First-principles data

formula	space group	method	remark	maximum zone-center phonon frequency (no LO-TO splitting) [cm⁻¹]
Ga4PN3	P-43m	r2SCAN	without LO-TO splitting	566